Simulation summary

Formula	Space group	Theory	Remark	Result
spinel In₂ZnO₄	Fd-3m	r2SCAN	-	net moment 0.00 μB/atom
Ag₃PO₄(100) (P-43n)/InN(11-20) (P6₃mc) interface	-	r2SCAN+rVV10	-	work of separation 1.61 J/m²; shortest distance across 2.17 Å; interface dipole 0.306 eV
R-3 Pd20Te7(01-12) on Pbam PbZrO3(100)	-	r2SCAN+rVV10 with HSE06 band edges	this method failed a lab check: a barrier's change between two metals on one substrate	electron barrier 2.00 eV; hole barrier 1.53 eV
HfSi₂ in contact with AlP(110)	-	r2SCAN with HSE06 band edges	this method failed a lab check: a barrier's change between two contacts on one III–V crystal; this method failed a lab check: a barrier's change between two nitrides or other such compounds on Si or Ge	electron barrier 0.581 eV; hole barrier 1.68 eV
Ca₂Si(011) (Pnma) on TiPtGe(110) (F-43m)	-	r2SCAN+rVV10 with HSE06 band edges	-	valence offset (film less substrate) 0.297 eV; conduction offset (film less substrate) -0.531 eV
P-4m2 AlInAs2(112) [zincblende (110)] on P63/mmc MoS2(0001)	-	r2SCAN+rVV10 with HSE06 band edges	-	valence offset (film less substrate) 0.279 eV; conduction offset (film less substrate) 0.231 eV
Fm-3m ScS(100) on Fm-3m NiSi2(110)	-	r2SCAN+rVV10	-	work of separation 1.63 J/m²; shortest distance across 2.75 Å; contact potential -1.93 eV
K₂SiF₆(111) (Fm-3m)/LaInO₃(110) (Pnma) interface, lattice match 2	-	r2SCAN+rVV10	-	work of separation 0.601 J/m²; shortest distance across 2.58 Å; interface dipole -0.258 eV
AlN(10-10) (P6₃mc) on MgAl₂C₂(10-11) (P-3m1)	-	r2SCAN+rVV10 with HSE06 band edges	-	valence offset (film less substrate) -2.77 eV; conduction offset (film less substrate) 0.345 eV
YNi₂(110) (Fd-3m)/CdS(110) (F-43m) interface	-	r2SCAN+rVV10	-	shortest distance across 2.15 Å; interface dipole -0.742 eV
TiSe₂(0001) (P-3m1)/V₂C(111) (Pbcn) interface	-	r2SCAN+rVV10	-	work of separation 2.27 J/m²; shortest distance across 2.35 Å; contact potential 1.72 eV
SrCaSi(100) (Pnma) on SiO₂(101) (I-42d)	-	r2SCAN+rVV10 with HSE06 band edges	-	valence offset (film less substrate) 5.60 eV; conduction offset (film less substrate) -1.38 eV